We ran DD-RSH-CAM on substitutional F on the Te site in Sc2Te3 (scandium(III) telluride) (Fddd) (at (0.38, 0.12, 0.12) on a 16e lattice site) and found that its (+/0) thermodynamic transition level above the valence band edge is 0.68 eV and its (+/0) thermodynamic transition level below the conduction band edge is 0.00 eV.
When substitutional La on the Sr site in Sr2Bi2O2Se3 (C2/m) is calculated with r²SCAN with HSE06 band edges, the (+/-) thermodynamic transition level above the valence band edge is 1.52 eV and the (+/-) thermodynamic transition level below the conduction band edge is 0.17 eV.
We ran HSE06 on the O self-interstitial in LaSbO4 (lanthanum orthoantimonate) (P21/c) and found that its (2+/+) thermodynamic transition level above the valence band edge is 0.86 eV, its (2+/+) thermodynamic transition level below the conduction band edge is 4.10 eV, its (+/0) thermodynamic transition level above the valence band edge is 1.03 eV, its (+/0) thermodynamic transition level below the conduction band edge is 3.93 eV, its (0/2-) thermodynamic transition level above the valence band edge is 2.96 eV and its (0/2-) thermodynamic transition level below the conduction band edge is 2.00 eV.
When S on P's site in LaSi2P6 (Cmc21) (site 8b at 0.21 0.12 0.04) is calculated with r²SCAN with HSE06 band edges, the (+/-) thermodynamic transition level above the valence band edge is 1.26 eV and the (+/-) thermodynamic transition level below the conduction band edge is 0.19 eV.
When a missing Al atom in monoclinic aluminum niobate is calculated with HSE06 (remark: further charges may be stable), the (2+/+) thermodynamic transition level above the valence band edge is 1.09 eV, the (2+/+) thermodynamic transition level below the conduction band edge is 4.03 eV, the (+/-) thermodynamic transition level above the valence band edge is 1.91 eV, the (+/-) thermodynamic transition level below the conduction band edge is 3.20 eV, the (-/3-) thermodynamic transition level above the valence band edge is 2.18 eV and the (-/3-) thermodynamic transition level below the conduction band edge is 2.94 eV.
When substitutional O on the P site in Zn2Si2AsP3 (C2) (crystallographic site 4c, frac. coords. [0.25, 0.76, 0.27]) is calculated with r²SCAN with HSE06 band edges, the (+/-) thermodynamic transition level above the valence band edge is 1.45 eV and the (+/-) thermodynamic transition level below the conduction band edge is 0.45 eV.
When the Sr self-interstitial in SrAl2S4 (strontium thioaluminate) (Fddd) is calculated with r²SCAN with HSE06 band edges (remark: further charges may be stable), the (2+/+) thermodynamic transition level above the valence band edge is 3.58 eV and the (2+/+) thermodynamic transition level below the conduction band edge is 1.23 eV.
When N on the In site in ordered In0.5Al0.5N (Pmc21) is calculated with HSE06, the (2+/+) thermodynamic transition level above the valence band edge is 0.84 eV, the (2+/+) thermodynamic transition level below the conduction band edge is 1.66 eV, the (+/0) thermodynamic transition level above the valence band edge is 1.09 eV, the (+/0) thermodynamic transition level below the conduction band edge is 1.41 eV, the (0/-) thermodynamic transition level above the valence band edge is 2.02 eV and the (0/-) thermodynamic transition level below the conduction band edge is 0.48 eV.
When substitutional Sb on the Ge site in triclinic CaGe2O5 (on the 1b lattice site at 0, 0, 0.5) is calculated with DD-RSH-CAM, the (+/-) thermodynamic transition level above the valence band edge is 5.72 eV and the (+/-) thermodynamic transition level below the conduction band edge is 0.63 eV.
We ran HSE06 on a missing C atom in TmAl3C3 (P63/mmc) (Wyckoff position 4f (1/3, 2/3, 0.09)) (remark: further charges may be stable; 4f levels left out) and found that its (2+/+) thermodynamic transition level above the valence band edge is 0.69 eV, its (2+/+) thermodynamic transition level below the conduction band edge is 0.00 eV, its (+/0) thermodynamic transition level above the valence band edge is 0.69 eV and its (+/0) thermodynamic transition level below the conduction band edge is 0.00 eV.
We ran r²SCAN+rVV10 with HSE06 band edges on W on B's site in h-BN (P63/mmc) and found that its (-/2-) thermodynamic transition level above the valence band edge is 5.42 eV and its (-/2-) thermodynamic transition level below the conduction band edge is 0.10 eV.
We ran HSE06 on a missing Ba atom in Ba5Ta4O15 (P-3m1) (site at 0 0 0, multiplicity 1, Wyckoff letter a) and found that its (-/2-) thermodynamic transition level above the valence band edge is 0.73 eV and its (-/2-) thermodynamic transition level below the conduction band edge is 3.80 eV.
When S on P's site in Ba2GeP2 (P21/c) (site 4e at 0.24 0.6 0.66) is calculated with DD-RSH-CAM (remark: further charges may be stable), the (+/-) thermodynamic transition level above the valence band edge is 0.90 eV and the (+/-) thermodynamic transition level below the conduction band edge is 0.12 eV.
We ran HSE06 on substitutional Cl on the S site in Dy2OS2 (Pnma) (crystallographic site 4c, frac. coords. [0.32, 0.25, 0.55]) (remark: further charges may be stable; 4f levels left out) and found that its (+/0) thermodynamic transition level above the valence band edge is 3.10 eV and its (+/0) thermodynamic transition level below the conduction band edge is 0.03 eV.
We ran r²SCAN with HSE06 band edges on substitutional Mg on the La site in orthorhombic perovskite lanthanum gallate and found that its (+/-) thermodynamic transition level above the valence band edge is 0.86 eV and its (+/-) thermodynamic transition level below the conduction band edge is 4.56 eV.
We ran HSE06 on the O self-interstitial in Bi2Si2O7 (C2/m) and found that its (+/0) thermodynamic transition level above the valence band edge is 0.14 eV, its (+/0) thermodynamic transition level below the conduction band edge is 3.34 eV, its (0/2-) thermodynamic transition level above the valence band edge is 1.36 eV and its (0/2-) thermodynamic transition level below the conduction band edge is 2.12 eV.